First-principles data

polar Pca2₁ Hf0.5Zr0.5O2 containing Pr on 12.5% of cation sites together with compensating O-site vacancies on 3.12% of O sites, cell and ions relaxed to zero stress, single Hf14Zr14Pr4O62 SQS cell, single-domain state, 1 along the long axis, 3 along P measured from the fluorite phase | r²SCAN (remark: not checked against measurements) | C11 297 GPa | C22 354 GPa | C33 358 GPa | C23 127 GPa | C13 104 GPa | C12 130 GPa
polar orthorhombic (Pca21) HfO2 with Pr on 18.8% of the cation sites and compensating vacancies on 4.69% of the O sites, stress-free, one quasi-random Hf26Pr6O61 cell, single domain, axis 1 the long one and 3 along the polarization as counted from fluorite | HSE (remark: not checked against measurements; the polar phase is strongly distorted) | C11 330 GPa | C22 360 GPa | C33 360 GPa | C23 129 GPa | C13 107 GPa | C12 123 GPa
wurtzite GaN with Mg on 12.5% of the cation sites and Sn on 12.5% of the cation sites, stress-free, one quasi-random Ga36Mg6Sn6N48 cell, single domain | r2SCAN+rVV10 (remark: not checked against measurements) | C11 318 GPa | C12 126 GPa | C13 96 GPa | C33 330 GPa | C44 84 GPa
polar Pca2₁ Hf0.5Zr0.5O2 containing Tm on 6.25% of cation sites together with compensating O-site vacancies on 1.56% of O sites, cell and ions relaxed to zero stress, single Hf15Zr15Tm2O63 SQS cell, single-domain state, 1 along the long axis, 3 along P measured from the fluorite phase | r²SCAN (remark: not checked against measurements) | C11 358 GPa | C22 387 GPa | C33 385 GPa | C23 128 GPa | C13 109 GPa | C12 141 GPa
polar orthorhombic HfO2 (No. 29) with La on 6.25% of cation sites, filling adjacent cation planes perpendicular to the b axis one after another, and compensating vacancies on 1.56% of O sites, σ = 0, Hf30La2O63 simulation cell, monodomain, direction 1 = longest axis, direction 3 = +P defined from the fluorite structure | DFT-LDA (remark: not checked against measurements) | C11 385 GPa | C22 387 GPa | C33 370 GPa | C23 135 GPa | C13 119 GPa | C12 157 GPa
wurtzite GaN with Ca on 8.33% of the cation sites and Ti on 8.33% of the cation sites, (0001) film at 0% biaxial strain, one quasi-random Ga40Ca4Ti4N48 cell, single domain | r²SCAN (remark: not checked against measurements) | C11 302 GPa | C12 130 GPa | C13 104 GPa | C33 303 GPa | C44 81 GPa
wurtzite Zn0.67Mg0.33O with Ge on 4.17% of the cation sites and compensating vacancies on 4.17% of the cation sites, stress-free, one quasi-random Zn28Mg16Ge2O48 cell, single domain | HSE (remark: not checked against measurements) | C11 187 GPa | C12 100 GPa | C13 83 GPa | C33 160 GPa | C44 45 GPa
wurtzite Zn0.67Mg0.33O containing 4.17 at.% beryllium relative to total cations, single-domain, fully relaxed Zn30Mg16Be2O48 supercell, one special quasi-random structure | r²SCAN (remark: not checked against measurements) | C11 211 GPa | C12 119 GPa | C13 106 GPa | C33 201 GPa | C44 46 GPa
polar Pca2₁ HfO2 with cation-site fractions of 3.12% Y and 3.12% P, cell and ions relaxed to zero stress, single Hf30YPO64 SQS cell, single-domain state, 1 along the long axis, 3 along P measured from the fluorite phase | r²SCAN (remark: not checked against measurements) | C11 336 GPa | C22 376 GPa | C33 374 GPa | C23 133 GPa | C13 106 GPa | C12 129 GPa
polar Pca2₁ HfO2 with cation-site fractions of 9.38% La and 9.38% V, cell and ions relaxed to zero stress, single Hf26La3V3O64 SQS cell, single-domain state, 1 along the long axis, 3 along P measured from the fluorite phase | DFT-LDA (remark: not checked against measurements) | C11 119 GPa | C22 301 GPa | C33 321 GPa | C23 93 GPa | C13 28 GPa | C12 38 GPa
polar orthorhombic (Pca21) ZrO2 with Eu on 6.25% of the cation sites and compensating vacancies on 1.56% of the O sites, stress-free, one quasi-random Zr30Eu2O63 cell, single domain, axis 1 the long one and 3 along the polarization as counted from fluorite | r²SCAN (remark: not checked against measurements) | C11 335 GPa | C22 376 GPa | C33 382 GPa | C23 132 GPa | C13 109 GPa | C12 136 GPa
wurtzite ZnS containing 41.7 at.% magnesium relative to total cations, single-domain, fully relaxed Zn28Mg20S48 supercell, one special quasi-random structure | r2SCAN+rVV10 (remark: not checked against measurements) | C11 110 GPa | C12 57 GPa | C13 47 GPa | C33 122 GPa | C44 23 GPa
Ce-doped Pca21 ZrO2, 12.5% of cation sites, with (100)-layered dopants occupying adjacent cation planes in sequence, σ = 0, Zr28Ce4O64 simulation cell, monodomain, direction 1 = longest axis, direction 3 = +P defined from the fluorite structure | GGA-PBEsol (remark: not checked against measurements) | C11 340 GPa | C22 358 GPa | C33 339 GPa | C23 122 GPa | C13 112 GPa | C12 145 GPa
polar o-Hf0.75Zr0.25O2 with 3.12% of the cations replaced by Ti, cell and ions relaxed to zero stress, single Hf23Zr8TiO64 SQS cell, single-domain state, 1 along the long axis, 3 along P measured from the fluorite phase | r²SCAN (remark: not checked against measurements) | C11 350 GPa | C22 402 GPa | C33 396 GPa | C23 125 GPa | C13 95 GPa | C12 129 GPa
polar Pca2₁ HfO2 with cation-site fractions of 6.25% La and 3.12% W, cell and ions relaxed to zero stress, single Hf29La2WO64 SQS cell, single-domain state, 1 along the long axis, 3 along P measured from the fluorite phase | DFT-LDA (remark: not checked against measurements) | C11 385 GPa | C22 397 GPa | C33 375 GPa | C23 140 GPa | C13 127 GPa | C12 161 GPa
polar Pca2₁ Hf0.5Zr0.5O2 containing Na on 6.25% of cation sites together with compensating O-site vacancies on 4.69% of O sites, cell and ions relaxed to zero stress, single Hf15Zr15Na2O61 SQS cell, single-domain state, 1 along the long axis, 3 along P measured from the fluorite phase | GGA-PBEsol (remark: not checked against measurements) | C11 294 GPa | C22 349 GPa | C33 362 GPa | C23 123 GPa | C13 105 GPa | C12 132 GPa
wurtzite ZnO containing 8.33 at.% cadmium relative to total cations, single-domain (0001) epitaxial film, -3% biaxial strain, alloy modeled by one Zn44Cd4O48 SQS | DFT-LDA (remark: not checked against measurements; the gap is narrow, which makes responses unsure) | C11 212 GPa | C12 143 GPa | C13 139 GPa | C33 292 GPa | C44 30 GPa
polar orthorhombic (Pca21) HfO2 with Sr on 3.12% of the cation sites and Mo on 3.12% of the cation sites, stress-free, one quasi-random Hf30SrMoO64 cell, single domain, axis 1 the long one and 3 along the polarization as counted from fluorite | DFT-LDA (remark: not checked against measurements) | C11 394 GPa | C22 399 GPa | C33 377 GPa | C23 137 GPa | C13 125 GPa | C12 160 GPa
polar Pca2₁ Hf0.5Zr0.5O2 containing Tb on 18.8% of cation sites together with compensating O-site vacancies on 4.69% of O sites, cell and ions relaxed to zero stress, single Hf13Zr13Tb6O61 SQS cell, single-domain state, 1 along the long axis, 3 along P measured from the fluorite phase | r²SCAN (remark: not checked against measurements; the polar phase is strongly distorted; a more distorted form of the stress-free polar phase is lower) | C11 314 GPa | C22 371 GPa | C33 364 GPa | C23 130 GPa | C13 103 GPa | C12 130 GPa
wurtzite GaN with Sr on 8.33% of the cation sites and Hf on 8.33% of the cation sites, stress-free, one quasi-random Ga40Sr4Hf4N48 cell, single domain | r2SCAN+rVV10 (remark: not checked against measurements) | C11 288 GPa | C12 131 GPa | C13 105 GPa | C33 297 GPa | C44 77 GPa
polar Pca2₁ Hf0.5Zr0.5O2 with cation-site fractions of 3.12% Ba and 3.12% W, cell and ions relaxed to zero stress, single Hf15Zr15BaWO64 SQS cell, single-domain state, 1 along the long axis, 3 along P measured from the fluorite phase | HSE (remark: not checked against measurements) | C11 222 GPa | C22 368 GPa | C33 355 GPa | C23 117 GPa | C13 51 GPa | C12 88 GPa
polar Pca2₁ Hf0.5Zr0.5O2 with cation-site fractions of 9.38% Sc and 9.38% V, cell and ions relaxed to zero stress, single Hf13Zr13Sc3V3O64 SQS cell, single-domain state, 1 along the long axis, 3 along P measured from the fluorite phase | GGA-PBEsol (remark: not checked against measurements) | C11 271 GPa | C22 323 GPa | C33 333 GPa | C23 111 GPa | C13 70 GPa | C12 94 GPa
polar Pca2₁ HfO2 with cation-site fractions of 6.25% Ba and 12.5% Nb, cell and ions relaxed to zero stress, single Hf26Nb4Ba2O64 SQS cell, single-domain state, 1 along the long axis, 3 along P measured from the fluorite phase | r²SCAN (remark: not checked against measurements) | C11 281 GPa | C22 341 GPa | C33 334 GPa | C23 110 GPa | C13 78 GPa | C12 104 GPa
Sr/Hf co-substituted wurtzite AlN with cation-site fractions of 12.5% Sr and 12.5% Hf, single-domain, fully relaxed Al36Sr6Hf6N48 supercell, one special quasi-random structure | GGA-PBEsol (remark: not checked against measurements) | C11 264 GPa | C12 123 GPa | C13 106 GPa | C33 242 GPa | C44 76 GPa
polar Pca2₁ HfO2 containing Ho on 6.25% of cation sites together with compensating O-site vacancies on 1.56% of O sites, cell and ions relaxed to zero stress, single Hf30Ho2O63 SQS cell, single-domain state, 1 along the long axis, 3 along P measured from the fluorite phase | HSE (remark: not checked against measurements) | C11 359 GPa | C22 402 GPa | C33 400 GPa | C23 130 GPa | C13 106 GPa | C12 140 GPa